* reaction of the H2PO4⁻ anion with SiF3–OSiH3 (model compound for SiO2) that cleaves the Si–O linkage in water, 1 M etchant, 3 more waters treated explicitly, associative channel: ωB97M-V/SMD//B3LYP-D4 (remark: this method missed its lab check) Gibbs energy of the fourth intermediate relative to the separated reactants (adduct, 25 °C) -4.3 kJ/mol, Gibbs energy of the fifth transition state relative to the separated reactants (Si-O breaks, 25 °C) 9.5 kJ/mol, Gibbs energy of the product complex relative to the separated reactants (25 °C) -5.1 kJ/mol
* unsupported 8-cation-layer (011) slab cleaved from ferroelectric o-ZrO2 (Pca21), biaxially strained by -1.5%, positive and negative faces capped with OH⁻ and H⁺ respectively, 1 of each per 37 Å² cell, polar axis [001]: r2SCAN on r2SCAN+rVV10 geometries (remark: not checked against measurements; sensitive to the arrangement of H) vacuum level at the polarization's positive face minus that at its negative face 0.89 eV